DFT results

ZnZr3 [I4/mmm] was studied in DFT-HSE06, where its atomic volume equals 21 Å3/atom.